Co2Fe4O9 (P-3c1), (0001) surface by r²SCAN -> E_vac − E_VBM 6.97 eV
U4Co4GaAl (P4/m) by r²SCAN -> net spin moment 0.62 Bohr magnetons per atom